First-principles data

According to PBEsol, Sr4Sn2Bi5 (space group P2/m) has an average DOS within approximately ±0.4 eV of the Fermi level of 0.469 states/eV per atom. According to HSE12, Zr substituting for Ti in AgMnTiS4 (space group Imma) (1 in 4) (remark: doubtful: it relaxed to a cell whose proportions differ from the given one's by over 8%) has an average DOS within approximately ±0.4 eV of the Fermi level of 0.029 states/eV per atom, a total magnetization of the cell of 0.000 μ_B and a largest single-site spin moment (m_max) of 4.076 μ_B. According to GFN1-xTB (tight binding), a neutral Mo-on-W antisite in W2MoReS8 (space group Imm2) (24-atom cell) (remark: doubtful: it relaxed to a cell whose proportions differ from the given one's by over 8%) has an average DOS within approximately ±0.4 eV of the Fermi level of 0.220 states/eV per atom. At the HISS level, La₂Y₄Sn₃O₂ (space group I4/mmm, #139) shows an average DOS within approximately ±0.4 eV of the Fermi level of 0.448 states/eV per atom. At the HSE12 level, Ca2LaIn9 (space group P4/mmm) shows an average DOS within approximately ±0.4 eV of the Fermi level of 0.401 states/eV per atom. At the r2SCAN level, Pd-site Zn (Zn_Pd) in PdSn₅ (space group Fmmm, #69) (substituted fraction x = 1/4) shows an average DOS within approximately ±0.4 eV of the Fermi level of 0.413 states/eV per atom. At the HSE06 level, a neutral In interstitial in RhIn2S4 (space group Imma) (28-atom cell) shows an average DOS within approximately ±0.4 eV of the Fermi level of 0.131 states/eV per atom. According to PBEsol, FeRhNi6 (space group P4/mmm) has an average DOS within approximately ±0.4 eV of the Fermi level of 1.284 states/eV per atom, a spin polarization near E_F of -47.58 % and a largest single-site spin moment (m_max) of 2.893 μ_B.